DFT results

| formula | space group | system | functional | remark | ionization energy [eV] | expt. |
|---|---|---|---|---|---|---|
| Al2O3 | C2/c | (010) surface, 5.7 Å film | optB86b-vdW | - | 7.16 | - |
| HMnCl3 | - | atomically thin sheet | HSE12 | - | 7.81 | - |
| AlGeTe3 | P-31m | sheet, 2 layers | HSE06+D3 | - | 5.68 | - |
| HfSn2S3Se3 | - | atomically thin sheet | LDA | - | 6.23 | - |
| LaYS3 (lanthanum yttrium sulfide) | P21/m | (010) surface plane, 11.9 Å thick layer | r²SCAN | - | 5.45 | - |
| ordered MgPbSe1.5Te0.5 | P1 | (010) surface plane, 4.2 Å thick layer | r²SCAN | - | 5.39 | - |
| MgZn2F6 | P-31m | (10-10) surface plane, 17.7 Å thick layer | vdW-DF3-opt2 | - | 8.10 | - |
| ZnO (zinc oxide) | R3m | (11-20) surface plane, 4.8 Å thick layer | HSE06 | - | 6.77 | ZnO (P63mc): ionisation energy = 7.7 eV (hole-blocking layer, quoted as HOMO level) |
| Sc4CSn2 | I4/mmm | (001) surface plane, 7.4 Å thick layer | PBEsol | - | 3.94 | - |
| Ag2HgBr4 (silver tetrabromomercurate) | I-42m | (101) surface plane, 5.4 Å thick layer | PBEsol | - | 6.25 | - |
| PoBiBr | P3m1 | atomically thin sheet, thickness of 2 layers | rVV10 | doubtful | 4.49 | - |
| orthorhombic CsO4I | Pnma | (001) surface plane, 21.6 Å thick layer | HSE06 | - | 8.60 | - |
| ordered Mg0.4Cd0.2Zn0.4Se | I-4m2 | (100) surface plane, 4.1 Å thick layer | PBEsol+D3 | - | 5.84 | - |
| SnTeS4 | - | sheet | HLE16 | - | 7.69 | - |
| Ga2SiSe | I-42d | (110) surface plane, 8.0 Å thick layer | HISS | - | 5.62 | - |
| Cs2PdTe2 | Immm | (010) surface, 8.2 Å film | HSE06 | - | 4.20 | - |
| In2BSb3 | I-4m2 | (100) surface plane, 4.2 Å thick layer | HSE06 | - | 4.54 | - |
| ordered BeHg0.5Zn0.5Se2 | Cm | (010) surface plane, 5.8 Å thick layer | HSE06 | - | 6.32 | - |
| MgHg2Te3 | Cmc21 | (100) surface, 20.6 Å film | TM | - | 5.28 | - |
| NaLiZnSe2 | C2/m | (001) surface plane, 7.9 Å thick layer | r²SCAN | - | 4.70 | - |
| ordered Cd0.2Hg0.8Se0.2Te0.8 | Imm2 | (010) surface plane, 9.1 Å thick layer | TM | - | 5.07 | - |
| In2S3 (indium sulfide) | Fddd | (010) surface plane, 10.7 Å thick layer | HISS | - | 6.95 | - |
| Bi2O2S (bismuth oxysulfide) | Pnnm | (100) surface plane, 3.8 Å thick layer | HSE06 | - | 5.53 | - |
| Rb2PdI6 | I4/m | (101) surface, 6.3 Å film | LDA | - | 5.67 | - |
| ordered Mg0.4Cd0.6S0.2Te0.8 | Imm2 | (100) surface plane, 6.7 Å thick layer | PBEsol+D3(BJ) | - | 5.51 | - |
| HfS2 (hafnium disulfide) | - | atomically thin sheet | HISS | - | 7.49 | - |
| BaMgBiH | P4/nmm | (100) surface plane, 7.1 Å thick layer | LDA | - | 3.64 | - |
| Sn3Ge2S5Se5 | Cm | sheet, 2 layers | rVV10 | doubtful | 5.86 | - |
| MgPb6S7 | C2/m | (100) surface plane, 12.9 Å thick layer | optB86b-vdW | - | 4.71 | - |
| BaIn2Te4 | P4/nbm | (101) surface plane, 13.6 Å thick layer | HSE06 | - | 5.74 | - |
| GaAlTe3 | Cc | (010) surface plane, 6.3 Å thick layer | HSE06 | - | 5.58 | - |
| Cd2ZnSe3 | P3m1 | (11-20) surface, 10.5 Å film | r²SCAN+rVV10 | - | 5.95 | - |